Simulation summary

With r2SCAN, we obtain for ordered NiGe$_{0.25}$Si$_{0.75}$ (P2$_{1}$/m) (at 600 K) a frequency below which phonons contribute 50% of κ$_{L}$ of 73 cm^-1 and a frequency below which phonons contribute 90% of κ$_{L}$ of 152 cm^-1.

Calculations on Tl$_{2}$B$_{2}$Se$_{7}$ (C2/c) (at 600 K) with r2SCAN+rVV10 yield a frequency below which phonons contribute 50% of κ$_{L}$ of 20 cm^-1 and a frequency below which phonons contribute 90% of κ$_{L}$ of 107 cm^-1.

With r2SCAN+U, we obtain for YMnAlO$_{5}$ (Pbam) (at 600 K) a frequency below which phonons contribute 50% of κ$_{L}$ of 89 cm^-1 and a frequency below which phonons contribute 90% of κ$_{L}$ of 276 cm^-1.

With r2SCAN+U, we obtain for MnSeO3 (P21/c) (at 300 K) a frequency below which phonons contribute 50% of κ$_{L}$ of 32 cm^-1 and a frequency below which phonons contribute 90% of κ$_{L}$ of 166 cm^-1.

With r2SCAN, we obtain for D03 FeCo$_{3}$ (at 300 K) a frequency below which phonons contribute 50% of κ$_{L}$ of 173 cm^-1 and a frequency below which phonons contribute 90% of κ$_{L}$ of 232 cm^-1.

With r2SCAN, we obtain for Ag2BeSiSe4 (I-4) (at 300 K) a frequency below which phonons contribute 50% of κ$_{L}$ of 35 cm^-1 and a frequency below which phonons contribute 90% of κ$_{L}$ of 123 cm^-1.

With r2SCAN, we obtain for Rb$_{4}$PbO$_{4}$ (P$\bar{1}$) (at 300 K) a frequency below which phonons contribute 50% of κ$_{L}$ of 26 cm^-1 and a frequency below which phonons contribute 90% of κ$_{L}$ of 87 cm^-1.

With r2SCAN+rVV10, we obtain for BaSr3Sb2O (I4mm) (at 300 K) a frequency below which phonons contribute 50% of κ$_{L}$ of 45 cm^-1 and a frequency below which phonons contribute 90% of κ$_{L}$ of 130 cm^-1.

Calculations on β-RuP$_{4}$ (at 300 K) with r2SCAN yield a frequency below which phonons contribute 50% of κ$_{L}$ of 97 cm^-1 and a frequency below which phonons contribute 90% of κ$_{L}$ of 181 cm^-1.

Calculations on Mg$_{2}$MnIn$_{3}$S$_{8}$ (C2/m) (at 300 K) with r2SCAN yield a frequency below which phonons contribute 50% of κ$_{L}$ of 38 cm^-1 and a frequency below which phonons contribute 90% of κ$_{L}$ of 106 cm^-1.

Calculations on BaZnOS (Cmcm) (at 600 K) with r2SCAN yield a frequency below which phonons contribute 50% of κ$_{L}$ of 47 cm^-1 and a frequency below which phonons contribute 90% of κ$_{L}$ of 181 cm^-1.

With r2SCAN, we obtain for MgMnTiS$_{4}$ (Imma) (at 300 K) a frequency below which phonons contribute 50% of κ$_{L}$ of 41 cm^-1 and a frequency below which phonons contribute 90% of κ$_{L}$ of 133 cm^-1.

With r2SCAN+rVV10, we obtain for ordered SrSe$_{0.5}$S$_{0.5}$ (R$\bar{3}$m) (at 600 K) a frequency below which phonons contribute 50% of κ$_{L}$ of 66 cm^-1 and a frequency below which phonons contribute 90% of κ$_{L}$ of 119 cm^-1.

With r2SCAN+U, we obtain for FeVO$_{4}$ (Cmcm) (at 300 K) a frequency below which phonons contribute 50% of κ$_{L}$ of 80 cm^-1 and a frequency below which phonons contribute 90% of κ$_{L}$ of 234 cm^-1.

Calculations on Ba$_{2}$SiS$_{4}$ (P2$_{1}$/m) (at 300 K) with r2SCAN+rVV10 yield a frequency below which phonons contribute 50% of κ$_{L}$ of 34 cm^-1 and a frequency below which phonons contribute 90% of κ$_{L}$ of 109 cm^-1.

Calculations on MnSc2ZrS6 (R3) (at 600 K) with r2SCAN yield a frequency below which phonons contribute 50% of κ$_{L}$ of 51 cm^-1 and a frequency below which phonons contribute 90% of κ$_{L}$ of 144 cm^-1.